Calculated properties

Compound	Case	Method	Remark	Thermochemical threshold at 0 K [eV]
gas-phase DI channel e⁻ + ZrF(NH2) → 2e⁻ + Zr(NH2)⁺ + F	-	PBE0-D3(BJ)//ωB97X-D3(BJ)	not checked against measurements; a ground state's spin is unsure	12.61
gas-phase ion-pair formation e⁻ + 1,3-C4F6 → CF2CFCCF2⁺ + F⁻ + e⁻	parent molecule: hexafluoro-1,3-butadiene	ωB97M-V//ωB97X-D3(BJ)	not checked against measurements	9.58
gas-phase dissociative ionization e⁻ + Si(allyl)Me3 → Si(allyl)Me2⁺ + CH3 + 2 e⁻	-	PBE0-D3(BJ)//ωB97X-D3(BJ)	not checked against measurements	9.61
the gas-phase dissociative ionization e⁻ + SiF2ClI → SiFClI + F⁺ + 2 e⁻	-	r²SCAN-D4//ωB97X-D3(BJ)	not checked against measurements	23.95
dissociative ionization of gaseous Si(NH2)2 by electron impact to give Si(NH2) + NH2⁺ + 2 e⁻	-	r²SCAN-D4//ωB97X-D3(BJ)	not checked against measurements	15.14
gas-phase dissociative ionization e⁻ + MgCl(OSiMe3) → Mg(OSiMe3) + Cl⁺ + 2 e⁻	-	ωB97M-V//ωB97X-D3(BJ)	not checked against measurements	17.85
electron-attachment-induced cleavage of vapor-phase CoH2Cl into neutral CoH2 and the atomic chlorine anion	-	PBE0-D3(BJ)//ωB97X-D3(BJ)	not checked against measurements; a ground state's spin is unsure; a species has a lower, rearranged form	-1.40
the gas-phase dissociative electron attachment e⁻ + CHClI → CHI + Cl⁻	-	PBE0-D3(BJ)//ωB97X-D3(BJ)	not checked against measurements; a ground state's spin is unsure	0.46
gas-phase dissociative electron attachment e⁻ + SnMe3(NCO) → SnMe2(NCO) + CH3⁻	-	PBE0-D3(BJ)//ωB97X-D3(BJ)	not checked against measurements	2.93
electron-impact cracking of GeF2(NH2) gas to GeF2⁺ + NH2 + 2e⁻	-	PBE0-D3(BJ)//ωB97X-D3(BJ)	not checked against measurements	12.84
gas-phase dissociative ionization e⁻ + i-C3F7CN → i-C3F7⁺ + CN + 2 e⁻	parent molecule: heptafluoroisobutyronitrile	ωB97M-V//ωB97X-D3(BJ)	-	14.83
gas-phase dissociative ionization e⁻ + Zr(NMe2)(OH) → Zr(OH) + NMe2⁺ + 2 e⁻	-	CCSD(T)//ωB97X-D3(BJ)	not checked against measurements; a ground state's spin is unsure; the ion is taken intact, though it has a lower isomer	12.68